Crystal & Space group & Theory & Density [g/cm³] & Energy above competing phases [meV/atom] & Cohesive energy [eV/atom] & measured \\
\hline
AgI & Cmcm & r2SCAN+rVV10 & 6.40 & 74 & 2.51 & AgI (phase not stated): density = 5.68 g/cm³ (298 K), cohesive energy = 108.3 kcal/mol (experimental atomization energy per formula unit) \\